Calculated properties

HSE06 ΔSCF run on amorphous HfO2 on an amorphous InGa3Zn2O8 substrate, O atom (bonded to 3 Hf at 2.05 to 2.12 Å; 5.5 Å into the amorphous HfO2 from the interface) in a stack (remark: atoms' shifts narrowly missed their lab check; one small model of the interface) finished: O 1s binding energy shift relative to the average inside the amorphous HfO2 = -0.11 eV
HSE06 ΔSCF run on HfO2/SiO2 on Si0.75Ge0.25(001) strained to Si, O atom (bonded to 2 Si at 1.65 to 1.66 Å with an angle of 144°; 3.3 Å from the defect's centre; 2.8 Å into the amorphous SiO2 from the SiO2/HfO2 interface nearest the channel's lower face) at a Si dangling bond (backed by two Ge and one Si) with added S (charge -1; 0.2 Å into the Si0.75Ge0.25 from the Si0.75Ge0.25/SiO2 interface at the channel's lower face) in a stack (remark: atoms' shifts narrowly missed their lab check; one small model of the interface; the alloy is an ordered stand-in) finished: change in the same atom's O 1s binding energy on introducing the defect = -0.56 eV
r2SCAN ΔSCF on r2SCAN+rVV10 geometries run on OH-terminated m-HfO2(-111) (terminal OH: 2.3 nm⁻², bridging OH: 2.3 nm⁻²), surface O atom (bonded to H and Hf, and to Hf of the adsorbate; 0.1 Å above the adsorbate-free surface's top heavy atom) beside the adsorbed product of the step O-HfBr3* + H2O → O-HfBr2(OH)* + HBr (earlier: HfBr4 binds at O-H and loses Br as HBr), coverage 0.76 per nm² (remark: its lab check passed, but had no case like this; the product may have lower forms) finished: O 1s relative binding energy (substrate line set to zero) = 1.92 eV, initial-state contribution to the O 1s core-level shift relative to the substrate peak = 0.92 eV
PBEsol ΔSCF on HSE06 geometries run on SiO2/4H-SiC(11-20), O atom (bonded to 2 Si at 1.62 to 1.65 Å with an angle of 118°; 4.5 Å from the defect's centre; 0.5 Å into the amorphous SiO2 from the interface) at an O vacancy (charge 0; 1.7 Å into the amorphous SiO2 from the interface) in a stack (remark: atoms' shifts narrowly missed their lab check; one small model of the interface) finished: EB − ⟨EB⟩ for O 1s (average taken inside the amorphous SiO2 without the defect) = -0.75 eV, initial-state O 1s CLS vs. the mean line of the defect-free a-SiO2 interior = 0.05 eV, final-state contribution to the O 1s core-level shift relative to the mean line inside defect-free amorphous SiO2 = -0.80 eV
r2SCAN ΔSCF on HSE06 geometries run on amorphous Al2O3 on an amorphous InGa3Zn2O8 substrate, O atom (bonded to 3 Al at 1.74 to 1.89 Å; 2.5 Å from the defect's centre; 5.1 Å into the amorphous Al2O3 from the interface) at an O vacancy (charge 0; 5.2 Å into the amorphous Al2O3 from the interface) in a stack (remark: atoms' shifts narrowly missed their lab check; one small model of the interface) finished: EB − ⟨EB⟩ for O 1s (average taken inside the amorphous Al2O3 without the defect) = -0.74 eV
r2SCAN ΔSCF on HSE06 geometries run on Hf0.5Zr0.5O2/SiO2 on a (001)-oriented silicon substrate, O atom (bonded to 1 Si at 1.63 Å, 1 Hf at 2.07 Å and 1 Zr at 2.29 Å; 2.3 Å from the defect's centre; 0.3 Å into the amorphous SiO2 from the SiO2/Hf0.5Zr0.5O2 interface nearest the channel's lower face) at an O vacancy (charge 0; 0.1 Å into the amorphous SiO2 from the SiO2/Hf0.5Zr0.5O2 interface nearest the channel's lower face) in a stack (remark: atoms' shifts narrowly missed their lab check; one small model of the interface) finished: EB(O 1s) − mean EB(O 1s, interior of defect-free a-SiO2 on the upper channel face) = -0.36 eV
PBEsol ΔSCF on HSE06 geometries run on Al2O3 film on the Si(001) substrate, O atom (bonded to 3 Al at 1.72 to 2.02 Å; 2.4 Å from the defect's centre; 2.3 Å into the amorphous Al2O3 from the interface) at an O vacancy (charge 0; 3.8 Å into the amorphous Al2O3 from the interface) in a stack (remark: atoms' shifts narrowly missed their lab check; one small model of the interface; includes a wider rearrangement of the stack) finished: change in the same atom's O 1s binding energy on introducing the defect = -0.85 eV, initial-state component of the O 1s CLS vs. the same atom in the defect-free cell = -0.59 eV, final-state (screening) contribution to the O 1s binding energy shift relative to the same atom in the defect-free structure = -0.26 eV
HSE06 ΔSCF on r2SCAN geometries run on amorphous indium-zinc oxide (5:1 In:Zn), O atom (of a hydroxyl; neighbours In at 2.19 Å (which has 5 O), In at 2.22 Å (6 O), In at 2.44 Å (6 O); H at 0.984 Å; 0.98 Å from the defect) at interstitial H (charge -1; as a hydroxyl; nearest metals In at 2.5 Å, In at 2.6 Å, In at 2.6 Å, In at 2.8 Å and In at 2.9 Å) (remark: a learned potential made the glass; it may ionize in a larger cell; metals trap two of the electrons, and in HSE06 such forms are almost never as stable as charge +1; without the cell's charged background, about 0.2 eV higher per unit of positive charge) finished: O 1s XPS binding energy shift vs. the mean over O atoms in the defect-free film = 1.13 eV
LAK ΔSCF on r2SCAN geometries run on a-In–Ga–Zn–O with cation ratio In:Ga:Zn = 1:2:1, O atom (neighbours Ga at 1.78 Å (which has 4 O), Ga at 1.80 Å (4 O); 3.77 Å from the defect) at an O vacancy (charge 0; the missing O was bonded to 1 In and 2 Ga; nearest metals Ga at 1.4 Å, Ga at 1.5 Å, In at 3.3 Å, In at 3.4 Å and Ga at 3.5 Å) (remark: not checked against measurements; a learned potential made the glass; includes a lasting rearrangement of the glass) finished: O 1s XPS binding energy shift vs. the mean over O atoms in the defect-free film = -0.47 eV
HSE06 ΔSCF on r2SCAN geometries run on amorphous indium-gallium oxide (1:1 In:Ga), O atom (of a hydroxyl; neighbours In at 2.17 Å (which has 6 O), In at 2.40 Å (5 O), In at 2.47 Å (6 O); H at 0.972 Å; 0.97 Å from the defect) at an O vacancy holding two H (charge +2; as one H on metal and a hydroxyl; the missing O was bonded to 2 In and 1 Ga; nearest metals Ga at 1.8 Å, In at 2.3 Å, In at 2.9 Å, In at 3.7 Å and Ga at 3.7 Å) (remark: a learned potential made the glass; without the cell's charged background, about 0.2 eV higher per unit of positive charge) finished: O 1s XPS binding energy shift vs. the mean over O atoms in the defect-free film = 1.16 eV
r2SCAN ΔSCF on HSE06 geometries run on SiO2/Si(001) under 1.5% biaxial compressive strain, O atom (bonded to 2 Si at 1.60 to 1.62 Å with an angle of 146°; 3.3 Å from the defect's centre; 4.3 Å into the amorphous SiO2 from the other interface) at interstitial H (charge -1; 5.1 Å into the amorphous SiO2 from the interface) in a stack (remark: atoms' shifts narrowly missed their lab check; one small model of the interface) finished: change in the same atom's O 1s binding energy on introducing the defect = -0.84 eV
HSE06 ΔSCF on r2SCAN+rVV10 geometries run on AlN(0001), with three F for every four top Al atoms, O atom (bonded to 2 H, and to Al of the surface; donating 2 H bonds to F) of intact adsorbed H2O, coverage 1.00 per nm² (remark: not checked against measurements; the slab has an unscreened polarization field; a bond of the surface opens) finished: O 1s core-level shift with respect to O bound to 2 H atoms in gaseous H2O = 0.66 eV
HSE06 ΔSCF run on amorphous HfO2 on an amorphous Al2O3 substrate, O atom (bonded to 3 Al at 1.78 to 1.91 Å; 5.5 Å into the amorphous Al2O3 from the interface) in a stack (remark: atoms' shifts narrowly missed their lab check; one small model of the interface) finished: O 1s binding energy shift relative to the average inside the amorphous Al2O3 = 0.09 eV
LAK ΔSCF on r2SCAN geometries run on amorphous gallium-zinc oxide (2:1 Ga:Zn), O atom (neighbours Ga at 1.86 Å (which has 4 O), Ga at 1.87 Å (4 O), Ga at 1.91 Å (4 O)), defect-free, quenched sample 7 (remark: not checked against measurements; a learned potential made the glass) finished: O 1s XPS binding energy shift vs. the mean over O atoms in the defect-free film = 0.38 eV
HSE06 ΔSCF on r2SCAN geometries run on rhombohedral perovskite lanthanum aluminate, Vac_O–H_i, charge +1, atom: O with 2 Al at 1.88 to 1.93 Å and 4 La at 2.59 to 2.81 Å, 2.6 Å from the defect (remark: such values missed their lab check; the H fills the vacancy) finished: O 1s core-electron binding energy shift (ΔCEBE) relative to the pristine lattice = 0.22 eV
PBEsol ΔSCF on HSE06+D3(BJ) geometries run on amorphous Al2O3/monolayer MoS2 stack, O atom (bonded to 2 Al at 1.73 to 1.76 Å with an angle of 116°; 3.5 Å from the defect's centre; 1.7 Å into the amorphous Al2O3 from the interface) at an O dangling bond (backed by two Al) (charge +1; 0.1 Å into the amorphous Al2O3 from the interface) in a stack (remark: atoms' shifts narrowly missed their lab check; one small model of the interface; includes a wider rearrangement of the stack; atoms move off their sites; the defect has rebonded away from its first site) finished: change in the same atom's O 1s binding energy on introducing the defect = -0.14 eV, initial-state component of the O 1s CLS vs. the same atom in the defect-free cell = 0.02 eV, final-state (screening) contribution to the O 1s binding energy shift relative to the same atom in the defect-free structure = -0.16 eV